{"compound": "reaction Ir(C2H4)2(Cp)* → Ir(C2H4)2* + (Cp)* on Ir(211) precovered with 7.7 NH per nm²", "system": "1.82 nm² surface supercell", "method": "rev-vdW-DF2", "Ir-C distance in the transition state (breaking bond) [Å]": 2.83, "magnitude of the transition state's imaginary frequency (rigid slab) [cm-1]": 111, "net Bader charge on the adsorbate in the transition state [e]": -0.54, "zero-point correction to the forward barrier [eV]": -0.06}